Calculated properties

CaMnO2 (R-3m) by HSE06 -> calculated electronic band gap 3.97 eV